Calculated properties

r2SCAN+D3(BJ) predicts that Sn2TiSe4Te2 in C2/m, monoclinic (under an applied pressure of 4.5 GPa) has a density of states within about 0.2 eV of the Fermi level of 0.325 states/eV per atom.
HSE06 hybrid DFT gives Na4AuBr3 in Cmmm, orthorhombic a density of 4.026 g/cm³, a mean distance to the nearest neighbour of 2.992 Å, a lattice constant a of 8.543 Å, a lattice constant b of 12.06 Å, a lattice constant c of 4.231 Å and a mean distance from the Na site to its 6 nearest neighbours of 3.010 Å.